In5AlPAs5 in P1, neutral P-on-In antisite (site 3 of 5), 24-atom cell, from the pure elements by DFT (PBEsol) (remark: doubtful) => formation enthalpy 1.94 eV
(001)-oriented Ta$_2$WSi$_6$ surface in C222, 19.7 Å thick layer by DFT (PBEsol) => WF 4.06 eV
InGaSeTe in P3m1 by PBE+D3(BJ) => c$_{44}$ 11.51 GPa, Poisson's ratio (Voigt–Reuss–Hill average) 0.255
manganese monophosphide (MnP) in Pnma, (001) surface plane, 11.6 Å thick layer by DFT (PBEsol) (remark: doubtful) => WF 5.06 eV